Calculated properties

## silicon carbide in P6$_3$mc, hexagonal, Si-site B impurity at the basal 30° Shockley partial dislocation with C core, 4H polytype, Burgers vector 1/3⟨1-100⟩, line along ⟨11-20⟩, glide plane (0001), core structure: glide set, with its core atoms paired along the line, one defect per 12.3 Å of line
r2SCAN meta-GGA results
remark: not checked against measurements
Fermi level above the bulk VBM at which the defect in the bulk changes between charge states 0 and -1: 0.12 eV

## silicon in Fd-3m, cubic, molybdenum interstitial at the 90° Shockley partial, Burgers vector 1/6⟨112⟩, line along ⟨110⟩, glide plane (111), core structure: glide set, with the double-period reconstruction, one defect per 15.4 Å of line
r2SCAN meta-GGA results
remark: not checked against measurements
Fermi level above the bulk VBM at which the defect in the bulk changes between charge states +1 and 0: 0.08 eV

## gallium arsenide in F-43m, cubic, substitutional Mg on the Ga site at the As-core undissociated 60° dislocation, Burgers vector 1/2⟨110⟩, line along ⟨110⟩, glide plane (111), core structure: glide set, with a 5/7 ring and a single period, one defect per 16.0 Å of line
HSE06 on r2SCAN geometries results
remark: not checked against measurements; includes the potential of a charged line, which depends on the cell
(+1/-1) transition level above the bulk valence band maximum for the defect at the dislocation core: 0.54 eV